| Compound | Symmetry | Functional | Shear modulus [GPa] | Young's modulus [GPa] |
|---|---|---|---|---|
| Sr2ZnSbP | Cmc21 | r2SCAN+rVV10 | 29 | 72 |